{"compound": "α-cristobalite SiO2(101) with 4.9 single silanols per nm²", "system": "band of the antisymmetric Si-O stretch of O bonded to two Si (one mode per cell) at the reacting site before the step O-SiMe3* + Al2Me6 → O-Al2Me5* + SiMe4 (earlier: SiMe3(NMe2) binds at O-H and loses NMe2 as HNMe2), 1.6 nm² cell", "method": "PBEsol", "remark": "such values missed their lab check in r2SCAN+rVV10", "harmonic wavenumber [1/cm]": 1055}